Computed values

Ni6SnSb (P-6m2) by SevenNet-l3i5 (machine-learned potential) => arithmetic mean of the Voigt and Reuss shear moduli 50.19 GPa, aggregate Young's modulus Y (VRH) 136.8 GPa, c$_{11}$ 239.5 GPa, c$_{12}$ 135.9 GPa, c$_{13}$ 124.9 GPa, c$_{33}$ 243.2 GPa
BaSrZr$_{2}$O$_{6}$ (I$\bar{4}$2m) by r²SCAN => highest zone-center phonon frequency of the computed cell 795.0 1/cm
AuSbO2 (P21/m) by r²SCAN => K$_{0}$ 40 GPa
ordered Mg$_{0.5}$Cd$_{0.5}$Se (Pmc2$_{1}$) by r²SCAN => length of lattice vector a 4.284 angstrom, b-axis length 7.394 angstrom, unit cell dimension c 6.956 angstrom, theoretical density 4.441 g cm⁻³, avg. NN distance r$_{NN}$ 2.594 angstrom